First-principles data

- ordered Al0.25In0.75Se2 in Cm: r2SCAN+D3(BJ) average bond length from In to its 5 closest atoms 2.709 Å, average bond length from Al to its 5 closest atoms 2.572 Å